## rhombohedral La₃BiO [R3̄m, no. 166]
BLYP results
DOS near E_F (about ±0.4 eV): 1.097 states/eV per atom

## hexagonal Mo₂Ga₂C [P6₃/mmc, no. 194], substitutional Si impurity at the Mo site (Si_Mo), 1 out of 16
WC results
DOS near E_F (about ±0.4 eV): 0.449 states/eV per atom

## cubic BaCaZnIn [F4̄3m, no. 216]
DFT (PBEsol) results
DOS near E_F (about ±0.4 eV): 0.726 states/eV per atom

## triclinic Ti₈Ta₂C₅ [P1̄, no. 2], neutral vacant Ti site (Va_Ti) (site 2 of 4), 30 atoms per supercell
DFT (PBEsol) results
DOS near E_F (about ±0.4 eV): 0.660 states/eV per atom